Simulation summary

Q: What does PBEsol at r2SCAN's lattice give for an interstitial H atom neighboring a vacancy on the Cd sublattice in zinc-blende cadmium telluride (defect charge +1, Cs point symmetry)?
A: The length of the H–Te bond at the defect center in a supercell of 64 lattice sites with single-k-point sampling is 1.689 Å.